With r²SCAN, we obtain for FeTlO₂ in P-62c, #190 a net moment of 0.00 μB per atom.
Calculations on V2GaSn in F-43m with r²SCAN yield a net moment of 0.26 μB per atom.
Calculations on ZnCoZr₃ in I4mm, #107 with r²SCAN yield a net moment of 0.32 μB per atom.
With r²SCAN, we obtain for TaMgLaCaO₆ in P-1, #2 an energy of formation of -3.40 eV per atom.
Calculations on Cr₄GdNaS₈ in Pmn2₁, #31 with r²SCAN yield a density of 4.27 g/cm³, an energy above competing phases of 9 meV/atom and a cohesive energy of 4.39 eV/atom.
Calculations on antifluorite dirhodium phosphide with r²SCAN yield a lowest optical vibration at Γ of 251 cm⁻¹ and a highest vibration at Γ, without the longitudinal shift of 324 cm⁻¹.
Calculations on CoTi₃B in Pm-3m, #221 with r²SCAN yield a largest atomic moment of 2.05 μB, a magnetisation of 0.29 T, a size of the spin polarisation at Fermi level of 7 % and a lead of parallel spins over the best other order of 47 meV per magnetic atom.
With r²SCAN, we obtain for Ti3Ta2NbMn6Ge5Si in Amm2 an energy of formation of -0.51 eV per atom.
Calculations on Fe₂Ni₃Mg₆O₁₂ in C2/m, #12 (start: HSE06) with G0W0@HSE06 yield a band gap by G0W0 from HSE06 of 4.14 eV, a least direct gap within one spin by G0W0 from HSE06 of 4.21 eV, a splitting of the conduction edge between the spins by G0W0 from HSE06 of 2.05 eV and a splitting of the valence edge between the spins by G0W0 from HSE06 of 0.24 eV.
With r²SCAN, we obtain for FePTe in P2₁/c, #14 a shear modulus of 113 GPa and a Young's modulus of 262 GPa.
Calculations on ZnVN2 in I-42d (j: 0.2, double counting: fixed, bands: pbesol, kelvin: 600) with PBEsol+DMFT at 600 K with J = 0.2 eV and a fixed double counting yield a magnetic ions' share of the states at the poorer edge of the gap by DMFT, taken as 0 if there is no gap or a wide band sets it of 0.00 %.
Calculations on CuMg3SbF5 in P4/nbm with r2SCAN+rVV10 yield a net moment of 0.00 μB per atom.
With r2SCAN+rVV10, we obtain for ScNbF7 in Fmmm a density of 3.05 g/cm³, an energy above competing phases of 44 meV/atom and a cohesive energy of 5.59 eV/atom.
With r²SCAN, we obtain for Mn₂CuK₂HS₄ in C2/m, #12 an energy of formation of -0.98 eV per atom.
Calculations on RuHfPo in F-43m, #216 with r²SCAN yield a net moment of 0.00 μB per atom.
With r2SCAN+U, we obtain for MnSbO₄B(101) surface in Pnma, #62 an ionization potential of 5.22 eV.